First-principles data

cyclo[CH2CH2CH2CH2CH2CH2CHCH] adsorbed on Si-terminated IrSi(011) (axes b < a < c)
functional: rev-vdW-DF2
remark: this method missed its lab check on binding energies
harmonic ΔG_ads at 200 °C, 10 Pa: -0.01 eV
harmonic ΔG_ads at 300 °C, 10 Pa: 0.28 eV
harmonic ΔG_ads at 400 °C, 10 Pa: 0.57 eV

vacancy-compensated Al-doped Pca2₁ HfO2, Al on 6.25% of cation sites and vacancies on 1.56% of O sites, (001) film at -3% biaxial strain, one quasi-random Hf30Al2O63 cell, uniform polarization reversal with the polar and spacer layers swapping roles
functional: HSE06 on r²SCAN+rVV10 geometries
remark: not checked against measurements
polarization switching barrier: 67.1 meV per formula unit

elementary step SiH2Cl2* → SiHCl2* + H* at the Ni/Si-terminated (111) surface of NiSi
functional: RPBE//rev-vdW-DF2
remark: the reactant is unbound in this method, so this means little
barrier height from the adsorbed reactant to the transition state: 0.28 eV

Cu2O(100) with 5.6 bridging OH per nm² (a model of copper's native oxide), reaction [C2H3O2]* + Ru(tmm)(CO)3 → [C2H3O2]Ru(tmm)(CO)2* + CO (Ru(tmm)(CO)3 = tricarbonyl(trimethylenemethane)ruthenium) at a full inhibitor layer of acetic acid (bound by AcOH + OH* → C2H3O2* + H2O; 5.6 per nm²), less one molecule per cell,, 1.43 nm² cell, gas at 10 Pa
functional: transition-state theory on optB88-vdW//r²SCAN+rVV10
remark: not checked against measurements; an unconfirmed saddle; with estimated vibrations
log10 of the net turnover frequency in s⁻¹ at 150 °C, neglecting competing reactions: -16.8
log10 of the net turnover frequency in s⁻¹ at 250 °C, neglecting competing reactions: -13.8
log10 of the net turnover frequency in s⁻¹ at 350 °C, neglecting competing reactions: -11.8

uncovered (111) face of iridium, O atom (bonded to C and Si, and to Ir of the surface; one of 2 alike) of intact adsorbed Si(OEt)4, coverage 0.98 per nm²
functional: RPBE ΔSCF on r²SCAN+rVV10 geometries
remark: not checked against measurements
core-level O 1s binding-energy shift (relative to O bonded to C and Si in gaseous Si(OEt)4, after adding the adsorbate-free surface's work function): 0.12 eV

wurtzite GaN alloyed with Yb at 4.17% of the cation sites, stress-free, one quasi-random Ga46Yb2N48 cell, single domain
functional: HSE06 hybrid DFT
remark: the same calculation in r2SCAN+rVV10 missed its lab check
d33 piezoelectric coefficient: 3.2 pm/V
d31 piezoelectric coefficient: -1.6 pm/V
d15 piezoelectric coefficient: -3.2 pm/V
effective d33,f of a film clamped by its substrate, along c: 2.36 pm/V

silicon (space group Fd-3m, cubic), Pb dopant on the Si lattice site at the positive (interstitial) Frank partial, Burgers vector 1/3⟨111⟩, line along ⟨110⟩, fault plane (111), core structure: 5/7 ring, with every atom fourfold, one defect per 15.4 Å of line
functional: r2SCAN meta-GGA
remark: this method missed its lab check
binding energy to the dislocation (positive = attractive) at a Fermi level 0.16 eV above the VBM: 0.87 eV
binding energy to the dislocation (positive = attractive) at a Fermi level 0.42 eV above the VBM: 0.87 eV

reaction Ti(N(CH3)2)2* → Ti(N(CH3)2)* + N(CH3)2* on N/Ti-terminated TiN(100)
functional: optB88-vdW//rev-vdW-DF2
remark: the same calculation in rev-vdW-DF2 missed its lab check
barrier height from the adsorbed reactant to the transition state: 2.11 eV

zinc oxide, manganese in an interstitial position, in the lowest form on its migration path
functional: DFT (PBEsol)
remark: a rival form or path lies close; not checked against measurements
relaxation volume for q = +2, E_F at the VBM: 18.1 Å³
relaxation volume ΔV_rel of the +2 charge state, Fermi energy at the conduction band edge: 21.2 Å³

amorphous In-Ga-Zn-O (In:Ga:Zn = 4:1:1), O atom (neighbours Ga at 1.82 Å (which has 4 O), Zn at 1.85 Å (4 O), In at 2.22 Å (4 O); 3.37 Å from the defect) at an O vacancy (charge 0; the missing O was bonded to 3 In and 1 Ga; nearest metals Ga at 1.5 Å, In at 1.8 Å, In at 2.3 Å, In at 2.8 Å and In at 3.8 Å)
functional: r2SCAN meta-GGA
remark: not checked against measurements; a learned potential made the glass; with the core hole its sign may differ
O 1s binding energy shift in the initial-state approximation, relative to the O mean in the pristine film: 0.05 eV
O 1s binding energy shift without final-state effects, relative to the same atom in the absence of the defect: -0.25 eV

gas-phase reaction GaBr3(OMe2) → GaBr3 + Me2O
functional: PBE0-D3(BJ)
Ga-O bond length to the leaving ligand in the reactant: 2.053 Å
total Wiberg-Mayer bond order to the leaving ligand: 0.35
relaxed bond stiffness (inverse compliance) of the bond being cleaved: 90 N/m
net Bader charge on the leaving group in the reactant: 0.07 e
electronic dissociation energy with fragments kept at their geometries in the reactant: 122 kJ mol⁻¹

reaction Al(CH3CH(CH2)CH3)(EtCp)* → Al(EtCp)* + CH3CH(CH2)CH3* on Al/Ir-terminated IrAl(110)
functional: rev-vdW-DF2
remark: a much lower path may exist
Al-C bond length in the transition state (breaking bond): 2.52 Å
magnitude of the imaginary vibrational wavenumber at the saddle point, slab kept rigid: 173 cm⁻¹
net Bader charge of the adsorbate at the transition state: 0.57 e
ΔZPE‡ (forward): -0.09 eV

vitreous SiO2, one He atom, at one cell's bottleneck, in a ring of 7 Si and 7 O atoms, centred 2.29 Å from the nearest atom of the undisturbed glass, closest contact He to O 2.38 Å
functional: rev-vdW-DF2 on r²SCAN+rVV10 geometries
remark: not checked against measurements; a learned potential made the glass
overall permeation barrier along the optimal minimum-energy path (MEP) through the glass, referenced to the isolated gas species: 0.22 eV
E_TS − E_min for diffusion (TS: highest point of the easiest path through the glass, min: lowest-energy site): 0.27 eV

free-standing HfO2 slab (parent phase: polar orthorhombic Pca21, orientation: (101), cation layers: 8), polar axis c, with 1 × (3 O replaced by 2 N) on each face per 36 Å² cell, faces named by its polarization as cut
functional: r²SCAN+rVV10
remark: not checked against measurements; the film left that phase as it relaxed, and what it became depends on the search
average bond distance in metal layer 7 counting from the positively polarised surface: 2.139 Å
average bond distance in metal layer 8 counting from the positively polarised surface: 2.049 Å

4H-silicon carbide, phosphorus in an interstitial position, 4H polytype, charge +3
functional: DFT (PBEsol)
remark: from a small supercell, whose images affect the defect strongly
shortest P–C distance around P (×3): 1.83 Å
shortest P–Si distance around P (×3): 2.33 Å
d(P–Si) for the 4th–6th nearest Si atoms: 2.38 Å

FSG (SiOF) with 7 at.% F (modeled as Si36F8O68), reaction Si-F + HBr → Si-Br + HF of one molecule with one Si-F bond, at one 1.57 Å bond picked as typical, with the attacked Si bonded to 1 F and 3 O, and the leaving F to 1 Si, with the molecule beside it, before it reacts
functional: r²SCAN+rVV10
remark: the glass is a bond-switching model
separation between the Si under attack and the departing F: 1.58 Å
Si···Br separation of the attacked centre and the guest molecule's Br: 5.26 Å
separation between the incoming molecule's Br and the transferred H: 1.43 Å
d(F_leaving–H_transferred): 2.66 Å

interstitial H near the interface of SiO2 on Si0.75Ge0.25(001) strained to Si, 1.9 Å into the amorphous SiO2 from interface 2, bonded to 1 O at charge +1, bonded to 1 Si at charge -1, Fermi level at the VBM of Si0.75Ge0.25, against H2 molecules
functional: HISS
remark: one site in one model; a lower state of another sort isn't counted; its depth differs with its charge; not checked against measurements
E^f (q = -1): 2.29 eV

a-HfO2/1L-MoS2 heterostructure, O atom (bonded to 1 O at 1.46 Å and 2 Hf at 2.17 to 2.18 Å; 0.0 Å from the defect's centre; 1.8 Å into the amorphous HfO2 from the interface) at an O dangling bond (backed by two Hf) (charge +1; 1.8 Å into the amorphous HfO2 from the interface) in a stack
functional: HSE06 ΔSCF on HSE06+D3(BJ) geometries
remark: atoms' shifts narrowly missed their lab check; one small model of the interface
ΔBE(O 1s) vs. the interior mean of defect-free amorphous HfO2: 2.84 eV

the gas-phase reaction Ge(NEtMe)4 → Ge(NEtMe)3 + NEtMe
functional: a collision-limit estimate on ωB97M-V//PBE0-D3(BJ)
remark: not checked against measurements
log10 k_∞ (s⁻¹), upper bound, 200 °C: -12.9
log10 k_∞ (s⁻¹), upper bound, 300 °C: -6.9
log10 k_∞ (s⁻¹), upper bound, 400 °C: -2.7

free-standing Hf0.5Zr0.5O2 slab (parent phase: monoclinic P21/c, orientation: (-111), cation layers: 8), Hf and Zr in alternate planes, bare
functional: r²SCAN+rVV10
remark: this method missed its lab check
Δd_7,8/d_bulk (cation layers counted from the higher-vacuum-level face): 0.6 %

gas-phase reaction SiMe2(OMe)2 + HF → SiMeF(OMe)2 + CH4
functional: transition-state theory on r²SCAN-D4//PBE0-D3(BJ)
remark: not checked against measurements; the barrier from the reactants' complex may be much higher
log10 of the pseudo-first-order rate coefficient (s⁻¹) at 200 °C under 100 Pa of the co-reactant: -10.2
log10 of the pseudo-first-order rate coefficient (s⁻¹) at 300 °C under 100 Pa of the co-reactant: -8.0
log10 of the pseudo-first-order rate coefficient (s⁻¹) at 400 °C under 100 Pa of the co-reactant: -6.4

magnesium oxide, chlorine replacing oxygen paired with an oxygen-site vacancy, in the lowest form on its migration path
functional: HSE06 hybrid DFT
remark: a rival form or path lies close; not checked against measurements
relaxation volume for q = +1, E_F at the VBM: 15.4 Å³
relaxation volume ΔV_rel of the +1 charge state, Fermi energy at the conduction band edge: 25.8 Å³

amorphous In-Ga-Zn oxide (In:Ga:Zn = 1:3:6), Ga atom (neighbours O at 1.80, 1.83, 1.88 and 1.90 Å; nearest metal Zn at 3.11 Å; 4.53 Å from the defect) at an O vacancy (charge +1; the missing O was bonded to 1 Ga and 3 Zn; nearest metals Zn at 1.7 Å, Zn at 2.0 Å, Zn at 2.6 Å, Ga at 2.7 Å and Ga at 3.4 Å)
functional: r2SCAN meta-GGA
remark: a learned potential made the glass; this form is never the stable one in HSE06
s-orbital spin population in the atom's PAW sphere: 0.002 electrons
p-orbital spin population in the atom's PAW sphere: 0.003 electrons
n_d↑ − n_d↓ in the atom's PAW sphere: 0.001 electrons

B-doped rocksalt Al0.75Sc0.25N with 2.08% of the cation sites substituted, stress-free, one quasi-random Al35Sc12BN48 cell
functional: DFT-LDA
remark: not checked against measurements
lattice constant a: 4.139 Å